Calculated properties

otherwise clean GaN(10-10), reaction N2H4(g) + CH3* → N2H3* + CH4(g) (exchange with a surface group; the molecule's H atom bonds to the surface group's C atom, and the rest of the molecule stays on the surface) at a surface Ga atom, a neighbouring N bears H, 1.32 nm² cell; transition-state theory on ωB97M-V//r²SCAN+rVV10 (remark: not checked against measurements); log10 of the rate in s⁻¹ per unoccupied site for gas-phase reactant at 1 Torr crossing the barrier at 700 °C: 1.3; log10 of the rate in s⁻¹ per unoccupied site for gas-phase reactant at 1 Torr crossing the barrier at 900 °C: 1.4; log10 of the rate in s⁻¹ per unoccupied site for gas-phase reactant at 1 Torr crossing the barrier at 1100 °C: 1.5; log10(k/s⁻¹) from the adsorbed state at 700 °C: 2.8; log10(k/s⁻¹) from the adsorbed state at 900 °C: 4.7; log10(k/s⁻¹) from the adsorbed state at 1100 °C: 6.0
thermal ALD of Co on Co(0001) from CoCl2, then HCOOH, doses: 10 Pa for 2 s then 100 Pa for 10 s, with 5 s purges; a mean-field microkinetic model on r²SCAN+rVV10//rev-vdW-DF2 (worse than guessing on published processes) (remark: this model missed its lab check; growth may be false or begin too cold, as the functionals may put it too far downhill; no growth of Co, with solid CoCl2 favoured); net Co growth per cycle at 100 °C: 0.00 atoms/nm²; net Co growth per cycle at 200 °C: 0.00 atoms/nm²
amorphous InGaZnO4, O atom (bonded to 1 In, 2 Ga and 1 Zn; 3.25 Å from the defect) at interstitial H (charge -1; as H on metal; nearest metals In at 1.8 Å, In at 2.2 Å, Zn at 2.4 Å, Ga at 3.1 Å and Ga at 3.3 Å); LAK on r²SCAN geometries (remark: such values missed their lab check; a learned potential made the glass; usually not the lowest form at this charge; includes a lasting rearrangement of the glass); C_Q(¹⁷O): -2.15 MHz
wurtzite GaN with Mg on 4.17% of the cation sites and Sn on 4.17% of the cation sites, stress-free, one quasi-random Ga44Mg2Sn2N48 cell, lowest unconstrained path found for polarization reversal in 48 formula units; LDA (remark: not checked against measurements); polarization switching barrier: 114.1 meV per formula unit
zirconium silicate (ZrSiO4) (I41/amd), Si-site vacancy neighboring a F-for-O substitution (V_{Si}–F_{O}), charge -3, atom: O with 2 Zr at 1.93 to 1.99 Å, 1.8 Å from the defect; r²SCAN ΔSCF (remark: such values missed their lab check); O 1s core-electron binding energy shift (ΔCEBE) relative to the pristine lattice: -2.83 eV; initial-state contribution to the O 1s core-level shift relative to the perfect crystal: -2.18 eV; final-state contribution to the O 1s core-level shift relative to the perfect crystal: -0.65 eV
amorphous In-Ga oxide (In:Ga = 2:1), O atom (bonded to 1 In and 2 Ga; 3.21 Å from the defect) at interstitial H (charge -1; as a hydroxyl; nearest metals In at 2.6 Å, In at 2.6 Å, In at 2.8 Å, In at 2.9 Å and In at 3.3 Å); r²SCAN (remark: such values missed their lab check; a learned potential made the glass; metals trap two of the electrons, and in HSE06 such forms are almost never as stable as charge +1); C_Q(¹⁷O): 4.86 MHz; ηQ: 0.60
clean wurtzite ZnO(10-10), Si atom (in C4H12NSi; bonded to 2 H and N, and to O of the surface) of the adsorbed product of the step SiH2(NEt2)2 → SiH2(NEt2)* + NEt2*, adsorbate coverage of 0.75 per nm²; r²SCAN ΔSCF on r²SCAN+rVV10 geometries (remark: not checked against measurements; the product may have lower forms); ΔEB(Si 2p3/2) referenced to Si bonded to 2 H and 2 N in gas-phase SiH2(NEt2)2: 0.80 eV; initial-state part of the Si 2p3/2 shift (relative to Si bonded to 2 H and 2 N in gaseous SiH2(NEt2)2): 1.93 eV; final-state (screening) part of the Si 2p3/2 shift (relative to Si bonded to 2 H and 2 N in gaseous SiH2(NEt2)2): -1.13 eV
alpha-alumina (R-3c), Zr-for-Al substitution neighboring a Si-for-Al substitution (Zr_{Al}–Si_{Al}), defect charge -1, electron spin 1/2, point symmetry ~C1; PBEsol on HSE06 geometries (remark: this charge is never the stable one); integrated spin density summed over all Al sites: 0.10 electrons; integrated spin density summed over all O sites: 0.34 electrons; integrated spin density summed over all Si sites: 0.02 electrons; integrated spin density summed over all Zr sites: 0.54 electrons